Computed values

| Compound | Space group | System | Functional | Formation enthalpy [eV per atom] |
|---|---|---|---|---|
| Zr2Sn3Se10 | C2/m | sheet, 1 layer | PET-OMat-S+D3(BJ) (machine-learned potential) | -0.6 |